Computed values

At the hybrid DFT (HSE06) level, O vacancy with added H near the amorphous HfO₂/amorphous In₂O₃ interface (0.0 Å into the amorphous HfO2 from interface 1) (remark: one site in one model; a lower structure may be missing; the passivant doesn't stay bonded at the defect; includes a wider rearrangement of the stack; its depth differs with its charge; not checked against measurements) shows an energy to release H to an interstitial site 5.4 Å into amorphous HfO₂, Fermi level at the VBM of amorphous In₂O₃ of 0.59 eV and an EB, positive when bound, relative to interstitial H 5.4 Å deep in amorphous HfO₂, EF = E_CBM of amorphous In₂O₃ of 0.59 eV.